First-principles data

With TASK, we obtain for a vanadium-on-Sn substitution in zinc tin antimonide (space group I4̄2d, No. 122) (with 25% vanadium) (remark: doubtful: the moment doesn't fit the electron count, so bands are partly filled on this k-mesh) a net spin magnetisation per cell of 2.111 μB and a maximum site-projected spin moment of 2.333 μB. Calculations on the C2 Mo1 Si1 (112̄0) surface (space group R3m, No. 160) (9.3 Å thin film) with PBEsol yield a density of states N(E) averaged over approximately E_F ± 0.2 eV of 0.464 states/eV per atom. With MACE-MPA-0 (machine-learned potential), we obtain for Sc6Zr3S2O (space group C2/m) a bulk modulus B of 85 GPa. Calculations on Cd_Al (site 2 of 2) in Al3 Ga2 N5 (space group Imm2, No. 44) (1/15 substitution) with HSE06 (remark: doubtful: it includes the strain energy of another functional's geometry) yield a ΔE_sub of 6.6 eV. Calculations on the (10-11) surface of Ir3Zn2 (space group R-3m) (4.7 Å film) with r²SCAN yield a work function of 4.9 eV. With LDA, we obtain for the Al2 Mn1 (010) surface (space group Fddd, No. 70) (5.9 Å thin film) a magnetization M of 0.7 μB per atom. With HSE06, we obtain for the Ag1 Cd1 Ga1 Te3 (010) surface (space group Cm, No. 8) (6.7 Å thin film) an electron affinity χ of 3.7 eV. With SevenNet-0 (machine-learned potential), we obtain for Ti_Al⁰ in Al1 C3 Hf1 Ti5 (space group R3m, No. 160) (40 atoms per supercell, pure elements as reference) an E_form of 0.8 eV. Calculations on Mg_Pd⁰ in Au1 Ga3 Mg3 Pd2 (space group P6̄2m, No. 189) (27-atom supercell) with HSE06 (remark: doubtful) yield a density of states N(E) averaged over approximately E_F ± 0.4 eV of 0.244 states/eV per atom. With PBEsol, we obtain for the Ba1 Cu2 Ni1 (112̄0) surface (space group R3m, No. 160) (10.4 Å thin film) a work function of 2.9 eV. With optB86b-vdW, we obtain for the D022 WNi₃ (100) surface (7.1 Å thin film) a density of states N(E) averaged over approximately E_F ± 0.2 eV of 0.721 states/eV per atom. Calculations on the F3 Pb1 (001) surface (space group Fm3̄m, No. 225) (4.5 Å thin film) with r²SCAN yield an ionization potential of 8.6 eV. Calculations on V_In⁰ (site 2 of 4) in In2 P1 Sb1 (space group P1, No. 1) (32-atom supercell) with r2SCAN+D3(BJ)-ATM yield a calculated gap between the highest occupied and lowest unoccupied levels of 0.000 eV. With HSE06, we obtain for Baᵢ⁰ in Ba6 N1 Na16 (space group Im3̄m, No. 229) (46 atoms per supercell, pure elements as reference) (remark: doubtful: it includes the strain energy of another functional's geometry) an E_form of 1.0 eV. Calculations on Al1 Fe19 Si12 (space group Amm2, No. 38) with PBEsol+DMFT yield a highest long-lived on-site d-electron moment in the paramagnetic (PM) phase of 1.130 μB and a largest instantaneous d-shell magnetic moment of 2.011 μB. Calculations on a (110) surface slab of Mg1 Sc1 Zr2 (film thickness ~9 Å) with HISS+SOC yield a density of states N(E) averaged over approximately E_F ± 0.2 eV of 0.999 states/eV per atom. With MACE-MPA-0 (machine-learned potential), we obtain for As3 Cu4 La2 P1 (space group Amm2, No. 38) a volume per atom of 18 Å^3/atom. With r²SCAN, we obtain for the (100) surface of LaRhPdSbAs (space group P4/nmm) (13.4 Å film) an average nearest-neighbor distance ⟨d_NN⟩ of 2.665 Å, a film thickness measured between the outermost atomic centers of 11.72 Å and a shortest interatomic distance of 2.374 Å. Calculations on Nᵢ⁰ in Bi4 Rh1 (space group C2/m, No. 12) (supercell size: 30 atoms, chemical potential limit: Rh-rich) with optB86b-vdW (remark: doubtful: it includes the strain energy of another functional's geometry) yield an E_form of 1.9 eV. With MGGAC, we obtain for Cd1 S1 Se4 Te1 Zn5 (space group P3, No. 143) a directionally averaged hole effective mass (harmonic mean) of 0.408 m_e. With PBEsol, we obtain for Tl_Y⁰ in Cl6 Na1 Tl2 Y1 (space group R3̄, No. 148) (40 atoms per supercell, pure elements as reference) an E_form of 6.6 eV. Calculations on Al2 C1 In1 (space group C2/m, No. 12) with vdW-DF2 yield a volume per atom of 17 Å^3/atom. Calculations on N_C⁰ in cobalt cyanamide (space group P6₃/mmc, No. 194) (32 atoms per supercell, pure elements as reference) with r²SCAN yield an E_form of 1.4 eV. Calculations on a sheet of HfS2 (space group R-3m) (2 layers) with rVV10 yield a cleavage energy of 0.4 J/m2. With mBJ, we obtain for Al3 As1 In1 Sb3 (space group Pm, No. 6) a calculated E_gap of 0.8 eV. With PBEsol, we obtain for the Sb3 Ti5 (101) surface (space group I4/mcm, No. 140) (4.8 Å thin film) a calculated E_gap of 0.0 eV. Calculations on the Al4 As1 P2 Sb1 (112̄0) surface (space group P3m1, No. 156) (6.0 Å thin film) with HSE06 yield an average nearest-neighbor distance ⟨d_NN⟩ of 2.396 Å, a film thickness measured between the outermost atomic centers of 4.934 Å and a shortest interatomic distance of 2.300 Å. Calculations on the (100) surface of WPt3 (space group Pmmn) (9.1 Å film) with PBEsol yield a work function of 5.4 eV. Calculations on the Al2 Ga1 P3 (110) surface (space group C222₁, No. 20) (15.5 Å thin film) with MACE-MPA-0+D3(BJ) (machine-learned potential) yield a surface formation energy of 1.8 J/m2. With SCAN, we obtain for wurtzite-stannite Ag₂HgSnS₄ (remark: doubtful: it includes the strain energy of another functional's geometry) a formation energy from the elements of -0.3 eV atom⁻¹. With HSE06, we obtain for the Au2 Ga1 Sr1 Zn1 (100) surface (space group I4̄m2, No. 119) (10.7 Å thin film) a calculated E_gap of 0.0 eV. With r²SCAN, we obtain for P_S (site 1 of 3) in copper germanium sulphide (space group Fdd2, No. 43) (1/12 substitution) a ΔE_sub of 1.1 eV.